a CdBeTe2(1 0 2) slab (I-42d, no. 122) was studied in r²SCAN, where its surface energy per unit area equals 0.3 J/m².
Within r²SCAN+U, Cs3MoF6 (Fm-3m, no. 225) is found to have a computed minimum direct band gap of 3.87 eV.
Within a photodiode's simulation (drift-diffusion, with HSE06's gap and AMSET on r²SCAN's bands), silver tetracyanoborate (AgBC4N4) (P-43m, no. 215) is found to have a photodetector bandwidth of 0.07 GHz, a bandwidth × quantum efficiency of 0.07 GHz, a saturation photocurrent per unit area of 1.74 A/cm² and a quantum efficiency at a wavelength of 193 nm of 100 %.
Within r²SCAN, zinc selenite (ZnSeO3) (Pnma, no. 62) is found to have a κL along a at 300 K (BTE, r2SCAN) of 2.02 W/(m K), a BTE-calculated b-direction phonon thermal conductivity κph at 300 K in r2SCAN of 2.19 W/(m K), a lattice thermal conductivity along the c axis at 300 K (BTE, r2SCAN) of 1.76 W/(m K), a Λ50 at 300 K (phonon BTE, r2SCAN) of 5.6 nm, an isotope-pure κph at T = 300 K, averaged over directions (BTE, r2SCAN) of 2.01 W/(m K) and a Γ_4ph/Γ_total of heat-carrying phonons at 300 K (r2SCAN, BTE) of 13.5 %.
Within r²SCAN+rVV10, Zn4TeS3 (R3m) is found to have a ΔHf of -0.8 eV/atom.
HfZr2N3 (P-3m1, no. 164) (spin-orbit: if heavy) was studied in the bands' velocities (r²SCAN, with PBEsol's spin-orbit correction), where its unscreened plasma frequency (r2SCAN, spin-orbit corrected where applicable) equals 8.06 eV.
Within r²SCAN, from the optical spectrum, Y2NiGe6 (Amm2) is found to have a plasma frequency of the conduction electrons of 4.09 eV.
MgHg2Te3 (Cc) was studied in r²SCANh, where its computed minimum direct band gap equals 1.11 eV, its computed band-gap energy (incl. SOC) equals 0.85 eV, its crystallographic density Dx equals 6.46 g cm⁻³ and its energy relative to competing phases equals 11 meV/atom.
The (112) surface of MnAl2Si (P42/mnm) (no spin) was studied in r²SCAN, where its surface energy per unit area equals 1.9 J/m².
La3ScS6 (R-3) was studied in DD-RSH-CAM with spin-orbit coupling, where its computed band gap equals 4.0 eV.
NaYIrO4 (P21/c) was studied in r²SCAN, where its ΔHf equals -2.0 eV/atom.
In2Se (P-3m1) was studied in r²SCAN+rVV10, where its compression modulus equals 36 GPa.
Rb2Mg2S3 (C2/m, no. 12) was studied in strained cells' levels (r²SCAN, without spin-orbit coupling), where its hole deformation potential Ξh equals 2.4 eV.
Within r²SCAN, SrSn2P2 (R-3m, no. 166) is found to have a Λ50 at 300 K (phonon BTE, r2SCAN) of 32.7 nm and a Γ_4ph/Γ_total of heat-carrying phonons at 300 K (r2SCAN, BTE) of 17.5 %.
Nb3MoSe2S6 (Imm2) was studied in r²SCAN, from the optical spectrum, where its plasma frequency of the conduction electrons equals 2.42 eV.
Ba6P3O (Cmc21, no. 36) was studied in Meep, on r²SCAN+rVV10, where its polarization extinction ratio (PER) of the wire grid at 248 nm equals 22.1 dB and its WGP transmittance at 248 nm equals 45 %.
PdTeBrCl (P-1, no. 2) was studied in r²SCAN+rVV10, where its κL along a at 300 K (BTE, r2SCAN) equals 2.38 W/(m K), its BTE-calculated b-direction phonon thermal conductivity κph at 300 K in r2SCAN equals 2.82 W/(m K), its lattice thermal conductivity along the c axis at 300 K (BTE, r2SCAN) equals 1.09 W/(m K), its Λ50 at 300 K (phonon BTE, r2SCAN) equals 15.5 nm, its isotope-pure κph at T = 300 K, averaged over directions (BTE, r2SCAN) equals 2.09 W/(m K) and its Γ_4ph/Γ_total of heat-carrying phonons at 300 K (r2SCAN, BTE) equals 10.0 %.
Within r²SCAN, Mg2InGe2 (P4/mbm) is found to have a V/N of 21 Å3/atom.
Within r²SCAN, Zn4O3Se (I-42m, no. 121) is found to have a computed minimum direct band gap of 0.99 eV.
Within r²SCAN, Sc6Ga2N (Fm-3m, no. 225) is found to have a width of the transparency window above the lowest plasmon of 0.00 eV, a spectral bandwidth of optical hyperbolicity of 0.00 eV, a chroma in the L*a*b* color space of 11, a L* of 74, an a* (+ red, − green) of 11 and a b* (yellowness/blueness) of 0.0.
TiVB4 (P6/mmm, no. 191) was studied in r²SCAN, where its crystallographic density Dx equals 4.84 g cm⁻³, its energy relative to competing phases equals 4 meV/atom, its atomisation energy per atom equals 6.61 eV/atom and its density of states at the Fermi level equals 0.31 per eV per atom.
a Ba7Nb4MoO20(0001) slab (P3m1, no. 156) was studied in r²SCAN+rVV10 (remark: may be polar), where its surface energy per unit area equals 1.1 J/m².
Within r²SCAN, ZrNbC2 (C2/m, no. 12) (spin-orbit: if heavy) is found to have a r2SCAN logarithmically averaged phonon energy ħω_log, with the spin-orbit coupling correction if any of 31.5 meV, a London magnetic penetration depth of the defect-free crystal of 48 nm, a coherence length ξ of the defect-free superconductor from r2SCAN, with any correction for spin-orbit interaction of 99 nm, a r2SCAN Fermi-surface spread of the superconducting gap Δk, including any spin-orbit correction of 24 % and a λep⟨(ħω)²⟩ in r²SCAN, including any correction for spin–orbit coupling of 1197 meV².
Within r²SCAN, MgZn2O3 (Cmc21, no. 36) is found to have a V/N of 12 Å3/atom.
Within r²SCAN, spinel cadmium thioaluminate (Fd-3m, no. 227) is found to have a κL along a at 300 K (BTE, r2SCAN) of 7.29 W/(m K), a BTE-calculated b-direction phonon thermal conductivity κph at 300 K in r2SCAN of 7.29 W/(m K), a lattice thermal conductivity along the c axis at 300 K (BTE, r2SCAN) of 7.29 W/(m K), a Λ50 at 300 K (phonon BTE, r2SCAN) of 76.0 nm, an isotope-pure κph at T = 300 K, averaged over directions (BTE, r2SCAN) of 7.37 W/(m K) and a Γ_4ph/Γ_total of heat-carrying phonons at 300 K (r2SCAN, BTE) of 5.0 %.
Within r²SCAN+rVV10, the (100) surface of DyAlO3 (Pnma) is found to have a surface energy per unit area of 2.0 J/m².
C14 Laves phase NbFe2 (P63/mmc, no. 194) was studied in r²SCAN, where its total magnetic moment per atom equals 1.5 μB/atom.
Within r²SCANh, AgZn2BO4 (I-42m, no. 121) is found to have a high-frequency dielectric constant ε∞ of 4.01, a min ω_opt(Γ) of 89 cm-1 and a max. Gamma-point phonon frequency (incl. LO/TO splitting) of 994 cm-1.
YCu4P2 (P42/mnm) was studied in r²SCAN, where its modulus of rigidity (G) equals 61 GPa and its modulus of elasticity equals 159 GPa.
Within r²SCAN, LuBeGe (P-6m2, no. 187) is found to have a V/N of 17 Å3/atom.
Within r²SCAN+rVV10, Mg3CdTe4 (P-43m, no. 215) (temperature: 300) is found to have a lattice thermal conductivity along the c axis at 300 K (BTE, r2SCAN) of 6.62 W/(m K).
SrSmCoO4 (I4mm) was studied in HSE06 with independent particles, at long wavelengths, where its long-wavelength birefringence in the independent-particle approximation with HSE06 bands equals 0.065 and its static refractive index (HSE06, independent-particle approximation) equals 2.12.